First-principles data

r2SCAN+rVV10 run on single C atom on free-standing graphene, V6 pore, 6 rim C–H terminations (one H per rim atom) (remark: not checked against measurements) finished: further energy gain over its best ordinary site (at a site where it displaces an atom of the sheet, at coarser settings) = 3.20 eV